* gas-phase oxidative addition Rh(hfac)(CO)2 + SiH2Cl2 -> Rh(SiH2Cl)(hfac)Cl(CO)2 (hfac = hexafluoroacetylacetonate), hfac: hexafluoroacetylacetonate: ωB97X-D3(BJ) Hirshfeld stockholder charge of the first reactant's rhodium atom 0.25 e, R_Si–Cl (reacting bond in reactant 2) 2.04 Å, Mayer bond order of the reacting Si-Cl bond in the second reactant 1.18, Si Hirshfeld charge (reactant 2) 0.35 e